DFT results

With ωB97M-V/SMD//B3LYP-D4, we obtain for aqueous Si-N bond scission in Si(OH)3-NHSi(OH)3 (a cluster representing silicon nitride) by H3PO4 in the presence of H3O⁺ (3 further explicit waters, etchant at 1 mol/L, its parts already together, associative path) (remark: this method missed its lab check; ωB97M-V's Si-N barriers are far below those from measured etch rates) a gas-phase electronic contribution to ΔG‡ at 25 °C of -81.1 kJ mol⁻¹, a continuum solvation contribution to ΔG‡ at 25 °C of 39.4 kJ mol⁻¹, a ΔZPVE term in ΔG‡ (25 °C) of 26.6 kJ mol⁻¹, a thermal enthalpy term ΔH‡_therm of the Gibbs energy of activation at 25 °C of -7.8 kJ mol⁻¹ and a −TΔ‡S (25 °C) of 74.8 kJ mol⁻¹.

Calculations on a gain peak (mostly the symmetric C-H stretch of CH3 bonded to N; the higher in wavenumber of 2 such) in the infrared difference spectrum (after less before, reacting groups only, field normal to the surface, 20 cm-1 line width) of the step SiMe2(NMe2)2 → SiMe2(NMe2)* + NMe2* on bare monoclinic HfO2(-111) (1.3 nm² cell) with r2SCAN+rVV10 (remark: such values missed their lab check in r2SCAN+rVV10; the product may have lower forms) yield an ω_harm of 2988 cm⁻¹.

With r2SCAN+rVV10, we obtain for the reaction N-Ta(NMe2)4* + NH3 + NH3 → N-Ta(NH2)(NMe2)3* + HNMe2 + NH3 (co-reactant's ligand exchange; following N-H* + Ta(NMe2)5 → N-Ta(NMe2)4* + HNMe2; the grafted Ta is bonded to one NH of the surface) on β-Si3N4(0001) slab with 6.0 NH2 and 6.0 NH surface sites per nm² (1.50 nm² cell) an ε_HOMO of the starting slab relative to the vacuum level of -4.37 eV, a vacuum-aligned lowest empty level of the slab before the surface reaction of -0.96 eV, a top of the slab's occupied states referenced to vacuum after the step once any gaseous product has left of -4.43 eV and a slab LUMO energy relative to vacuum after the reaction step (any gaseous product removed) of -1.11 eV.

With r2SCAN+rVV10, we obtain for the TiO2-terminated (001) face of tetragonal SrTiO3, bare to begin with, after each of 7.4 O per nm² is replaced by 2 Cl (1.21 nm² cell) (remark: a rebuilt layer, which a real surface needn't reach; from a provisional projection) an initial mean ICOHP of intact Ti–O backbonds, surface Ti later bonded to 1 added Cl of -4.84 eV and an avg. ICOHP (Ti–O back bonds, intact), after modification, surface Ti bound to 1 added Cl of -5.08 eV.